Pd impurity at the Σ9 (114)[11̄0] symmetric tilt grain boundary in face-centered cubic Cu, solute swapped for a Cu atom 3.6 Å from the plane of the boundary, one per 1.08 nm² of boundary area
functional: DFT (r2SCAN)
remark: this method missed its lab check
segregation energy ΔE_seg from a bulk Cu substitutional site (negative if bound): -0.09 eV